We ran r²SCAN on Si on N's site next to interstitial H in beta-Si3N4 in P63/m (on the N site with 3 Si neighbours at a mean 1.73 Å, net spin 0 μB at charge +2 and 1 μB at charge +1, in a metastable form at charge +1) (remark: one charge is never the lowest (negative U); the pair isn't bound at some charges; this method missed its lab check) and found that its E(2+/1+) - E_VBM is 2.22 eV and its E_CBM - E(2+/1+) is 2.77 eV.

We ran HSE06 on Li on Al's site next to Mg on Al's site in wurtzite AlN in P63mc (in its lowest form at each charge) (remark: the pair may not be bound; not checked against measurements) and found that its E(1-/2-) - E_VBM is 1.59 eV, its rate of change with pressure of E_T − E_V for the (-1/-2) level is -2 meV/GPa and its pressure dependence of the (-1/-2) level depth below E_C, d(E_C − E_T)/dP is 46 meV/GPa.